| crystal | symmetry | method | reflectance (450 nm) [%] | reflectance (550 nm) [%] | reflectance (633 nm) [%] | reflectance (650 nm) [%] |
|---|---|---|---|---|---|---|
| W₂RhPt₆ | C2/m | r2SCAN | 64 | 65 | 66 | 66 |
| ScHf₃Al₈ | R3m | r2SCAN | 60 | 62 | 60 | 60 |
| ordered SrGa₃.₅Al₀.₅ | P-4m2 | r2SCAN | 64 | 59 | 58 | 58 |
| NbMnPd₆ | P4/mmm | r2SCAN | 61 | 64 | 63 | 64 |